KAu(IO₃)₄ (C2)
functional: r²SCAN
calculated electronic band gap: 2.67 eV

LiTaOCl₄ (C2/m)
functional: r2SCAN+rVV10
magnetic moment per atom: 0.00 Bohr magnetons per atom

ThPaPt₄ (I4mm)
functional: r²SCAN
V/N: 20.4 Å³ per atom

Ho₃Mg₂Si₂P₂ (R3̄m), element: Mg
functional: r²SCAN
mean Mg 2p3/2 core-level shift due to screening: 0.30 eV

Ra₂DyBiO₆ (Fm3̄m), temperature: 300, mass of: Ra, mass: 137.0
functional: Boltzmann equation in r2SCAN, with Ra's mass set to 137
orientation-averaged phonon thermal conductivity at room temperature from the Boltzmann transport equation using r²SCAN and a modified mass for one element: 4.56 W/mK
largest principal value of the r2SCAN BTE lattice thermal conductivity tensor at room temperature with the mass of one element artificially altered: 4.56 W/mK
r2SCAN BTE phonon thermal conductivity κ_ph in the direction of poorest heat conduction at room temperature, with one element assigned a different mass: 4.56 W/mK
ratio of κ_ph along the most conductive direction to that along the least conductive at room temperature with one element assigned a different mass (Boltzmann transport, r²SCAN meta-GGA): 1.00
orientationally averaged lattice thermal conductivity κ_l at room temperature with monoisotopic elements and mass substitution on one species (Peierls–Boltzmann equation, r2SCAN): 4.57 W/mK
average phonon linewidth-to-frequency ratio at room temperature from the r2SCAN Boltzmann transport equation with the mass of one element modified: 2.4 %

Sn₃IrPO₄ (R3)
functional: PBE
V/N: 15.9 Å³ per atom

alpha-ThSi2-type lanthanum disilicide (I4₁/amd)
functional: r²SCAN
electrical resistivity at 300 K: 22.6 μΩ-cm
experiment: resistivity = 236 μΩ cm (tetragonal)

LaOs2Si2 (I4/mmm)
functional: PBEsol
electrical resistivity at 300 K: 17.3 μΩ-cm